Computed values

1. VSi$_{2}$ (#153), point defect Bi$_{\mathrm{V}}$, 1-in-9 replacement: DFT (LDA) density of states within about 0.4 eV of the Fermi energy 0.430 states/eV per atom
2. Mn$_{2}$Fe$_{4}$Ga$_{2}$C (#123): N12 (remark: doubtful: it includes the strain energy of another functional's geometry) formation energy -0.17 eV/atom
3. TaCo$_{2}$ (#227), point defect Sc$_{\mathrm{Ta}}$, 1-in-8 replacement: DFT-HSE06 (remark: doubtful: the cells may be in different spin or electronic states, so their differences needn't come from the stated change) density of states within about 0.4 eV of the Fermi energy 0.505 states/eV per atom, spin polarization near the Fermi level 21.43 %, net spin magnetization integrated over the cell 29.67 μ_B, maximum spin magnetic moment on a single atom 2.103 μ_B
4. CaCuAs (#189): MACE-MPA-0 (machine-learned potential) (remark: without LO-TO splitting) top zone-centre optical mode 262 1/cm
5. U$_{2}$SbN$_{2}$ (#139): DFT-r2SCAN density of states within about 0.4 eV of the Fermi energy 0.909 states/eV per atom, spin polarization near the Fermi level 91.68 %, maximum spin magnetic moment on a single atom 1.325 μ_B
6. MgPd$_{6}$Ga$_{8}$, slab model of the (10-11) surface, thickness: approx. 12 Å, indexing: ordered cell, substitution: Sn for outermost Ga: DFT-HSE06 density of states within about 0.2 eV of the Fermi energy 0.288 states/eV per atom
7. YCo$_{4}$Ni$_{8}$ (#12): r²SCAN+rVV10 density of states within about 0.4 eV of the Fermi energy 0.948 states/eV per atom, spin polarization near the Fermi level -64.85 %, maximum spin magnetic moment on a single atom 1.834 μ_B
8. CsPdO$_{6}$I (#149): MACE-MPA-0 (machine-learned potential) elastic constant C$_{44}$ 4.94 GPa, Poisson's ratio (Voigt–Reuss–Hill average) 0.326, polycrystalline longitudinal sound velocity 3.350 km/s, polycrystalline transverse sound velocity 1.703 km/s, Debye temperature from elastic constants 214.9 K
9. ZrTeS4 (P2/m), sheet, 1 layer: r²SCAN+D3(BJ) formation energy -0.86 eV/atom
10. FeTa2S6 (C2/m), sheet, 1 layer: rVV10 cleavage energy E$_{cl}$ 0.43 J/m²
11. MgLa2Y (I-4m2): MS-PBEl density of states within about 0.4 eV of the Fermi energy 1.481 states/eV per atom
12. RbVN$_{2}$ (#227), neutral point defect Va$_{\mathrm{V}}$, 32-atom supercell: DFT-r2SCAN (remark: doubtful) computed widest band gap in the vicinity of the Fermi level 0.717 eV